r2SCAN meta-GGA run on PtBaGeO₆ (space group P312, trigonal) finished: largest sphere-integrated spin magnetic moment = 0.55 μ_B